LaNi2As2 (I4/mmm) / r2SCAN / net magnetization 0.00 μB per atom
AgMn2AlTe4 (silver manganese aluminum telluride) (I-42m) / r2SCAN+rVV10 / net magnetization 0.00 μB per atom
Al2ZnGeSe6 (P21212) / r2SCAN+rVV10 / net magnetization 0.00 μB per atom
NaSr8Ta3O15 (sodium strontium tantalum oxide) (P3) / r2SCAN (remark: the magnetic order is undecided) / net magnetization 0.07 μB per atom
CaRhAs (P213) / r2SCAN+rVV10 / net magnetization 0.00 μB per atom
AsTe3 (Ia-3d) / r2SCAN+rVV10 / net magnetization 0.00 μB per atom
Fe2CoBe (F-43m) / r2SCAN / net magnetization 1.59 μB per atom
TaCO4 (Cmmm) / r2SCAN+rVV10 / net magnetization 0.00 μB per atom